Gd₃RhGeSi in Pnma was studied in PBE+U, where its ΔEf equals -0.82 eV per atom.
Within RPBE, YGaO₃ (yttrium gallium oxide) in R32 (R32 order with 57% unlike pairs) (remark: doubtful: it includes the strain energy of another functional's geometry) is found to have a ΔEf of -2.51 eV per atom.
Within MACE-MPA-0 (machine-learned potential), MoAs (molybdenum monoarsenide) in I4₁md is found to have a ΔEf of -0.18 eV per atom.
PtSn₄ intermetallic in Ccce was studied in LDA, where its ΔEf equals -0.32 eV per atom.
Hf₅ZrN₆ (hafnium zirconium nitride) in P2/m was studied in PBEsol, where its ΔEf equals -1.98 eV per atom.
PdPtS₂ (palladium platinum sulfide) in C2/m was studied in PET-MAD-S 1.6 (machine-learned potential) (remark: doubtful: it includes the strain energy of another functional's geometry), where its ΔEf equals -0.23 eV per atom.
V3RuCN3 in P3m1 was studied in r2SCAN+rVV10, where its ΔEf equals -0.77 eV per atom.
D019 Ti3Sn in P63/mmc was studied in PBEsol, where its ΔEf equals -0.35 eV per atom.
LiCrS₂ (lithium chromium sulfide) in C2/m was studied in PBE (remark: doubtful: it includes the strain energy of another functional's geometry), where its ΔEf equals -1.11 eV per atom.
ordered W₀.₅Mo₀.₅S₃ in P4/mmm was studied in LDA, where its ΔEf equals -0.22 eV per atom.
Within PET-MAD-S 1.6 (machine-learned potential), ordered Hg₀.₅Zn₀.₅Se in R3̄m is found to have a ΔEf of -0.31 eV per atom.
Mn2FeNi9 in Cmmm was studied in vdW-DF-cx (remark: doubtful: it includes the strain energy of another functional's geometry), where its ΔEf equals -0.08 eV per atom.
Within PET-OMat-S (machine-learned potential), Cd₃GaC (cadmium gallium carbide) in Pm3̄m is found to have a ΔEf of 0.71 eV per atom.
Within r2SCAN, ZrTl intermetallic in P4/nmm is found to have a ΔEf of 0.02 eV per atom.
Within WC, ZrWO₂ (zirconium tungsten oxide) in P6̄ (remark: doubtful: it includes the strain energy of another functional's geometry) is found to have a ΔEf of -1.55 eV per atom.
CoNiCu intermetallic in P3m1 was studied in PET-OMat-S (machine-learned potential), where its ΔEf equals 0.05 eV per atom.
Within PBE+U, Ag₆MnFe₂O₆ (silver manganese iron oxide) in C2/c is found to have a ΔEf of -0.81 eV per atom.
Within PBE, Al₃Ti₂ intermetallic in R3̄m is found to have a ΔEf of -0.11 eV per atom.
AlSbO₄ (aluminium antimonate) in P3₁21 was studied in PBEsol, where its ΔEf equals -1.93 eV per atom.
Within r2SCAN+D3(BJ), SnPtS₄ (tin platinum sulfide) in P3m1 is found to have a ΔEf of -0.53 eV per atom.
SnMo₂ReS₈ (tin molybdenum rhenium sulfide) in P6̄m2 was studied in revPBE (remark: doubtful: it includes the strain energy of another functional's geometry), where its ΔEf equals -0.35 eV per atom.
V₂MnRu intermetallic in P4/mmm was studied in r2SCAN (remark: doubtful: it includes the strain energy of another functional's geometry), where its ΔEf equals -0.24 eV per atom.
Within LAK, In₄AlP₂As₃ in C2 (remark: doubtful: it includes the strain energy of another functional's geometry) is found to have a ΔEf of -0.48 eV per atom.
Within MACE-MPA-0 (machine-learned potential), litharge (lead monoxide) (remark: doubtful: it includes the strain energy of another functional's geometry) is found to have a ΔEf of -1.24 eV per atom. Measurements on PbO (P4/nmm) find a formation enthalpy of -219 kJ/mol, or -1.13 eV/atom (litharge, 298 K).
Within PBE, WCr₇N₈ (tungsten chromium nitride) in P3m1 (remark: doubtful: it includes the strain energy of another functional's geometry) is found to have a ΔEf of -0.51 eV per atom.
Within PBEsol, ScPbSe₂I in I4̄m2 is found to have a ΔEf of -0.93 eV per atom.
Within LDA, Zr₂SiPb in Pmn2₁ is found to have a ΔEf of -0.54 eV per atom.
Within r2SCAN+D3(BJ), WSSe in R3m is found to have a ΔEf of -0.80 eV per atom.
GaAlPSb in R3m was studied in PET-MAD-S 1.6+D3(BJ) (machine-learned potential), where its ΔEf equals -0.36 eV per atom.
Within r2SCAN, Nb₂RuPt intermetallic in P4/mmm is found to have a ΔEf of -0.44 eV per atom.
Zn₃STe₂ in I4̄m2 was studied in LDA (remark: doubtful: it includes the strain energy of another functional's geometry), where its ΔEf equals -0.48 eV per atom.
TaNb₂CN₂ in P6̄m2 was studied in PBE (remark: doubtful: it includes the strain energy of another functional's geometry), where its ΔEf equals -0.87 eV per atom.